Computed values

| Compound | Case | Method | Remark | Atoms-in-molecules (AIM) charge on Hf in the ground state [e] |
|---|---|---|---|---|
| fluorinated monoclinic HfO2(-111), with 18.3 F per nm² | surface Hf atom (bonded to 3 O, 4 F and H; 2.1 Å below the adsorbate-free surface's top heavy atom) beside intact adsorbed SiH2(NHtBu)2, coverage 0.76 per nm² | r2SCAN on r2SCAN+rVV10 geometries | the surface is metastable, as it has a lower form; a bond of the surface opens | 2.67 |